HISS gives a Co-for-Cu substitution (Co(Cu)) in HfTiAuCu (P4mm) (12.5% Co) a DOS within ~0.4 eV of EF of 0.420 states/eV per atom.
TASK predicts that CoNi2Sb (P4/mmm) has a DOS within ~0.4 eV of EF of 0.838 states/eV per atom.
HSE06 gives a neutral W vacancy in WFePd6 (P4/mmm) (32-atom cell) a DOS within ~0.4 eV of EF of 0.297 states/eV per atom, a spin polarisation in the vicinity of the Fermi level of -15.28 %, a net magnetic moment of the simulation cell (spin only) of 17.93 μ_B and a largest atomic spin magnetic moment of 3.927 μ_B.
SOGGA predicts that a neutral Pt-on-Si antisite defect (Pt(Si)) in YPtSi (Pnma) (24-atom cell) has a DOS within ~0.4 eV of EF of 0.476 states/eV per atom.
PBEsol predicts that Al substituting for Co in MoCoSi (F-43m) (1 in 8) (remark: doubtful: the average over energy may be far from the value at the Fermi level itself, and can even change the other way) has a DOS within ~0.4 eV of EF of 0.976 states/eV per atom.
r2SCAN+SOC predicts that a Si-for-C substitution (Si(C)) (next to 5 Hf and 1 Mo) in Hf3MoC4 (P-1) (1 in 16) has a DOS within ~0.4 eV of EF of 0.328 states/eV per atom.
HSEsol gives a neutral As monovacancy (V(As)) in Pd3As (P1) (32-atom cell) a DOS within ~0.4 eV of EF of 0.368 states/eV per atom.
PBEsol gives a C-for-O substitution (C(O)) (site 1 of 3) in Sr3Fe2O7 (I4/mmm) (1 in 28) a DOS within ~0.4 eV of EF of 0.256 states/eV per atom, a net magnetic moment of the simulation cell (spin only) of 22.52 μ_B and a largest atomic spin magnetic moment of 2.584 μ_B.
PBEsol predicts that Fe2PtNi (I4/mmm) has a DOS within ~0.4 eV of EF of 0.807 states/eV per atom, a spin polarisation in the vicinity of the Fermi level of -21.68 % and a largest atomic spin magnetic moment of 2.731 μ_B.
HSE06 gives a Ni-for-Co substitution (Ni(Co)) in MnCo2CSn (P4/mmm) (1 in 12) (remark: doubtful: the cells may be in different spin or electronic states, so their differences needn't come from the stated change) a DOS within ~0.4 eV of EF of 0.252 states/eV per atom, a spin polarisation in the vicinity of the Fermi level of -24.43 %, a net magnetic moment of the simulation cell (spin only) of 29.14 μ_B and a largest atomic spin magnetic moment of 2.914 μ_B.
r2SCAN+rVV10 predicts that a C-for-O substitution (C(O)) in α-SnO (1 in 16) (remark: doubtful: the average over energy may be far from the value at the Fermi level itself, and can even change the other way) has a DOS within ~0.4 eV of EF of 0.103 states/eV per atom.
HSE12 gives an Ag-for-Pd substitution (Ag(Pd)) in MgScPd4Ga2 (P4/mmm) (1 in 16) a DOS within ~0.4 eV of EF of 0.320 states/eV per atom.
r2SCAN+SOC gives a neutral Hf-on-Ga antisite defect (Hf(Ga)) (next to 8 Ga and 4 Hf) in HfMoGa6 (P4/mmm) (32-atom cell) a DOS within ~0.4 eV of EF of 0.381 states/eV per atom.
PBEsol predicts that a Co-for-Ni substitution (Co(Ni)) (next to 3 B and 10 Ni) in Ni3B (P1) (1 in 24) (remark: doubtful: the cells may differ in a second way, such as a distortion that only some of them made, so their differences needn't come from the stated change) has a DOS within ~0.4 eV of EF of 0.862 states/eV per atom, a spin polarisation in the vicinity of the Fermi level of -3.11 %, a net magnetic moment of the simulation cell (spin only) of 0.678 μ_B and a largest atomic spin magnetic moment of 0.487 μ_B.
r2SCAN predicts that Co2Cu5Al (R-3m) has a DOS within ~0.4 eV of EF of 0.455 states/eV per atom, a spin polarisation in the vicinity of the Fermi level of -36.74 % and a largest atomic spin magnetic moment of 1.963 μ_B.
WC predicts that a neutral Se vacancy (5-fold site) in Sr3La3ScSe8 (R-3m) (30-atom cell) has a DOS within ~0.4 eV of EF of 0.483 states/eV per atom.